First-principles data

amorphous TiO2 with 4.1 OH per 100 Å² of surface, reaction O-H* + MoO2Br2 → O-MoO2Br* + HBr, 1.46 nm² cell; r²SCAN+rVV10 (remark: one patch of a glass that a learned potential made); H-Br distance at the transition state (a bond that the reaction forms): 1.56 Å; Mo-O distance at the transition state (a bond that the reaction forms): 2.04 Å; O-H distance at the transition state (a bond that the reaction breaks): 1.44 Å; Mo-Br distance at the transition state (a bond that the reaction breaks): 3.53 Å; lower bound on the transition state's imaginary frequency: 306 cm-1; zero-point correction to the transition-state energy (relative to the separated reactants): -0.09 eV
amorphous WO3 with 4.1 OH per nm² (a model of tungsten's native oxide), reaction O-H* + MoO2Br2 → O-MoO2Br* + HBr, 1.46 nm² cell; r²SCAN+rVV10 (remark: one patch of a glass that a learned potential made); H-Br distance at the transition state (a bond that the reaction forms): 1.55 Å; Mo-O distance at the transition state (a bond that the reaction forms): 2.09 Å; O-H distance at the transition state (a bond that the reaction breaks): 1.41 Å; Mo-Br distance at the transition state (a bond that the reaction breaks): 2.98 Å; lower bound on the transition state's imaginary frequency: 358 cm-1; zero-point correction to the transition-state energy (relative to the separated reactants): -0.12 eV
Cu2O(100) surface bearing 5.6 bridging OH groups per nm², representing the native oxide of copper, reaction O-H* + MoO2Br2 → O-MoO2Br* + HBr, 1.43 nm² cell; r²SCAN+rVV10; H-Br distance at the transition state (a bond that the reaction forms): 1.79 Å; Mo-O distance at the transition state (a bond that the reaction forms): 1.97 Å; O-H distance at the transition state (a bond that the reaction breaks): 1.12 Å; Mo-Br distance at the transition state (a bond that the reaction breaks): 3.34 Å; lower bound on the transition state's imaginary frequency: 78 cm-1; zero-point correction to the transition-state energy (relative to the separated reactants): -0.10 eV